Task: estimate the r2SCAN result for MgCo2Ge2 (space group I4/mmm).
Answer: calculated VBM–CBM gap 0.0 eV

Q: What does r2SCAN give for LiSr3OsO6 (space group R-3c)?
A: The volume is 14 Å^3/atom.

Q: What does r2SCAN give for MgSi3 (space group P-3)?
A: The E_form is 0.1 eV per atom.

Task: estimate the UppASD on a fit to orders in HSE06 result for Sr3Fe2O5 (space group Cmmm) (remark: near the ordering temperature).
Answer: highest magnon frequency at 300 K 10.1 THz